| Crystal | Symmetry | System | observed | Method | Remark | Result |
|---|---|---|---|---|---|---|
| post-reaction complex of the ligand exchange MoOF4 + Zn(C2H5)2 → MoO(C2H5)F3 + Zn(C2H5)F in the gas phase | - | spin multiplicity 1 | - | ωB97X-D3(BJ) | - | ΔS(298 K, 1 bar) relative to separated reactants -168.5 J/(mol K); F–Zn distance for the extra bond between the two reactants 2.09 Å; F–Zn Mayer BO (additional inter-reactant bond) 0.23; Hirshfeld fragment charge (first reactant) -0.32 e |
| amorphous ternary oxide containing gallium and zinc in a mole ratio of 1 to 2 | - | Zn atom (with a share of the trapped electrons; neighbours O at 1.94, 2.11 and 2.26 Å; nearest metal Zn at 2.37 Å; 3.62 Å from the defect) at interstitial H (charge -1; as a hydroxyl; nearest metals Ga at 2.3 Å, Zn at 2.4 Å, Ga at 2.6 Å, Ga at 2.7 Å and Zn at 2.8 Å) | - | r2SCAN meta-GGA | such values missed their lab check; a learned potential made the glass; it may ionize in a larger cell; metals trap two of the electrons, and in HSE06 such forms are almost never as stable as charge +1 | ⁶⁷Zn quadrupolar coupling constant C_Q -20.5 MHz; quadrupolar asymmetry 0.66 |
| CH adsorbed on Al/Cu-terminated θ-CuAl2(101) | - | - | - | optB88-vdW//rev-vdW-DF2 | the same calculation in rev-vdW-DF2 missed its lab check | formation energy with CH4(g) and H2(g) as reference states 1.58 eV |
| h-BN | - | substitutional beryllium on the boron site, total magnetic moment 1 μB for q = 0 and 0 μB for q = -1 | BN (zinc blende, F-43m): defect level above the valence band = 0.3 eV (for Be, acceptor, activation energy, electrical measurements) | HSE06 hybrid DFT | - | charge-state transition level (0/−) referenced to the VBM 0.68 eV; charge-state transition level (0/−) under the CBM 4.86 eV |
| thermal ALD of CuAl on Al/Cu-terminated η2-CuAl(001) (axes b < c < a) from [CuI]3, then AlH(CH3)2 | - | doses: 10 Pa for 2 s then 100 Pa for 10 s, with 5 s purges | - | a mean-field microkinetic model on optB88-vdW//rev-vdW-DF2 (worse than guessing on published processes) | this model missed its lab check; growth may be false or begin too cold, as the functionals may put it too far downhill; growth from the precursor alone may be false; unlimited, CVD-like growth from an endless supply of gas, with solid CuI favoured; the amount may depend on the film's assumed reach | net per-cycle Al growth at 100 °C 56 atoms/nm²; net per-cycle Cu growth at 100 °C 56 atoms/nm² |
| O diffusion along the coincidence interface of W(001) with TiN(001) | - | 8:9 coincidence cell, rotation angle 45°, TiN strained by -0.2% and -0.2% | - | r2SCAN meta-GGA | this method missed its lab check; an idealized interface | Ea along [010], with any defect formation energy included 1.75 eV; Ea along [-100], with any defect formation energy included 1.75 eV; activation energy in the easiest direction minus the bulk value 1.59 eV; effective boundary activation energy with segregation, Qgb + E_seg, minus the bulk activation energy (lowest-Q direction) -2.37 eV |
| surface reaction SiH2N(CH3)2(a) → SiHN(CH3)2(a) + H(a) on the Si termination of HfSi(210) (unit cell axes b < c < a) | - | - | - | optB88-vdW//rev-vdW-DF2 | the same calculation in rev-vdW-DF2 missed its lab check | barrier height from the adsorbed reactant to the transition state 0.32 eV |
| OsSi | Pm-3m, #221 | free-standing (110) slab, 2.29 nm thick,, 11-layer slab at 300 K, current in the [001] direction | - | r2SCAN meta-GGA | not checked against measurements | ballistic-limit G/W (chemical potential shift Δμ = -0.2 eV) 18.4 G₀/nm; ballistic-limit G/W (chemical potential shift Δμ = -0.1 eV) 17.3 G₀/nm; ballistic-limit G/W (chemical potential shift Δμ = +0.1 eV) 15.5 G₀/nm; ballistic-limit G/W (chemical potential shift Δμ = +0.2 eV) 15.2 G₀/nm |
| +3.0% biaxially strained clean GaAs(110) | - | reaction Ga(CH3)3(g) → Ga(CH3)2* + CH3* (dissociative adsorption; Ga(CH3)2 goes to the As atom and CH3 to the Ga atom) at two bonded surface atoms (bare Ga and bare As), periodic surface cell, 1.44 nm² | - | rev-vdW-DF2//r2SCAN+rVV10 | not checked against measurements | adsorption energy before reaction (negative if bound) -0.77 eV; E(product) − E(separated reactants) -1.21 eV |
| amorphous InGaZnO_x (In/Ga/Zn molar ratio 2/3/1) | - | In atom (bonded to 6 O at 2.09 to 2.49 Å), sample 7, generated by quenching, no defect introduced | - | r2SCAN with semicore states | such values missed their lab check, which had only other elements; a learned potential made the glass | ¹¹⁵In quadrupolar coupling constant C_Q 264 MHz |
| zincite (ZnO) | - | zinc vacancy next to substitutional copper on the zinc site, total magnetic moment 2 μB for q = -1 and 1 μB for q = -2, metastable configuration at q = -1 | - | HSE06 hybrid DFT | the carrier changes its orbital on the way; from an extrapolated curve; such barriers missed their lab check, and real ones can be far lower | classical barrier for hole capture at charge state -2 (configuration-coordinate diagram) 0.13 eV |
| WSi2 | I4/mmm, #139 | migration of the nitrogen interstitial, [001] direction, where diffusivity is lowest | - | r2SCAN + harmonic transition-state theory | not checked against measurements | common logarithm of the diffusion constant in m² s⁻¹ at 100 °C -25.6; common logarithm of the diffusion constant in m² s⁻¹ at 400 °C -16.3; common logarithm of the diffusion constant in m² s⁻¹ at 800 °C -12.0; Arrhenius activation energy Ea of diffusion at 400 °C 1.55 eV; log₁₀ of the diffusivity prefactor in m²/s at 400 °C -4.7 |
| alpha-quartz SiO2 | - | substitutional zirconium on the silicon site next to substitutional carbon on the silicon site, charge +1, spin 1/2, about C1 symmetry, nucleus: O with 2 Si at 1.60 to 1.63 Å, 2.52 Å from the atom with the most spin | - | DD-PBE0 on HSE06 geometries | - | ¹⁷O Fermi contact term -4.71 MHz; uniaxial hyperfine constant b of the oxygen-17 nucleus (A∥ = a + 2b) -8.72 MHz; e²qQ/h for ¹⁷O -5.23 MHz; spin-up minus spin-down electron count in the atom's Voronoi cell 0.043 electrons |
| HBr adsorbed on Mo(321) precovered with 6.3 Br per nm² | - | 1.11 nm² cell | - | RPBE//rev-vdW-DF2 | the same calculation in rev-vdW-DF2 missed its lab check on clean surfaces; it binds differently on the clean surface | adsorption energy difference from the bare surface (positive if weaker) 0.26 eV |
| TaC | Fm-3m, #225 | substitutional tin on the tantalum site, Δμi ≤ 0 and vacancy E_f ≥ 0 as the only bounds on the rich limits, no limits from other compounds | - | r2SCAN meta-GGA | not checked against measurements | defect formation energy of dissolved Sn, Ta-rich chemical potentials, bulk Sn reference 4.78 eV; defect formation energy of dissolved Sn, C-rich chemical potentials, bulk Sn reference 4.15 eV |
| aqueous conversion of [Co(C5H7O2)(H2O)4]²⁺ (octahedral, singlet, ligand bound by 2 carbonyl O) to [Co(C5H7O2)(H2O)4]²⁺ (octahedral, quintet, ligand bound by 2 carbonyl O) | - | ligand, in any protonation state: acetylacetonate | - | ωB97M-V/SMD//B3LYP-D4 with 12 explicit outer waters and a learned potential's vibrations | not checked against measurements; unsure by about 10 kJ/mol | ΔG°(25 °C) 17.0 kJ/mol |
| homogeneous gas reaction ReCl5 + SiCl2 → Re(SiCl3)Cl4 (bond insertion) | - | - | - | r2SCAN-D4//ωB97X-D3(BJ) | the same calculation in ωB97M-V missed its lab check on transition metals' reaction enthalpies; strong spin-orbit coupling is left out; an atom bridges the metal and another atom in the product | 298 K reaction enthalpy -188.9 kJ/mol |
| a free-standing (110) film of 6 cation layers cut from rutile (P42/mnm) TiO2 | - | 2×1 cell, bare, doped with 2 Gd for Ti and 1 O vacancy per 38 Å² cell, dopants in the outermost cation layer | - | r2SCAN on r2SCAN+rVV10 geometries | the same calculation in r2SCAN+rVV10 missed its lab check; includes a lasting rearrangement of the host | seg. energy w.r.t. mid-slab (favorable if negative) -0.395 eV per Gd |
| Si(100)-(2×1) with one NH2 and one H coadsorbed on each dimer in a non-alternating arrangement along the row | - | surface N atom (bonded to 2 H and Si, and to Ta of the adsorbate; donating an H bond to N; 0.1 Å below the adsorbate-free surface's top heavy atom) beside intact adsorbed TaCl5, adsorbed at a surface density of 0.85 × 10¹⁴ per cm² | - | PBEsol ΔSCF on r2SCAN+rVV10 geometries | its lab check passed, but had no case like this | N 1s BE (vs. E_vac of the adsorbate-free surface, one-point calibration to experiment) 403.15 eV |
| bare amorphous Al2O3 | - | Si atom (bonded to N and 3 C) of intact adsorbed SiMe3(NMe2), coverage 0.90 per nm² | - | PBEsol ΔSCF on r2SCAN+rVV10 geometries | its lab check passed, but had no case like this; one small patch, and a learned potential made the glass; at best metastable, as a reacted form is lower | Si 2p3/2 BE (vs. E_vac of the adsorbate-free surface, one-point calibration to experiment) 106.85 eV |
| AlBr3 on aluminum-terminated D0₂₃-structured ZrAl3(110) | - | - | - | RPBE//rev-vdW-DF2 | the same calculation in rev-vdW-DF2 missed its lab check on binding energies | adsorption Gibbs free energy ΔG_ads(T, p) at T = 200 °C and p = 10 Pa, harmonic approximation -0.16 eV; adsorption Gibbs free energy ΔG_ads(T, p) at T = 300 °C and p = 10 Pa, harmonic approximation 0.10 eV; adsorption Gibbs free energy ΔG_ads(T, p) at T = 400 °C and p = 10 Pa, harmonic approximation 0.35 eV |
| missing O atom with N added, near the boundary of amorphous ZrO2 on amorphous SiO2 | - | a-ZrO2 side of interface 1, d = 1.2 Å | - | r2SCAN meta-GGA | one site in one model; the defect moves or rebonds away from this site; a lower structure may be missing; includes a wider rearrangement of the stack; an unsure charge correction; not checked against measurements | energy required to remove the N atom to a free atom, with the Fermi level at the VBM of amorphous ZrO2 6.68 eV |
| HfO2 | Pca21 | Zr on Hf's site next to interstitial H, charge +1, C1 symmetry, local vibrational mode: the highest of 3, mainly a stretch of O-H | - | HSE06 at r2SCAN's lattice | - | wave number within the harmonic approximation 3642 cm^-1 |
| Ga_Hf defect near the interface between amorphous HfO2 and the amorphous InGa3Zn2O8 beneath it | - | 5.8 Å from interface 2 in a-HfO2, coordinated by 7 O | - | HSE06 hybrid DFT | one site in one model | net magnetic moment (spin only) in charge state -1 0.00 Bohr magnetons; shortest interatomic distance from the Ga atom to a bonded neighbour, O, charge state -1 1.890 Å; IAO atomic charge of Ga for the defect in charge state -1 1.04 e |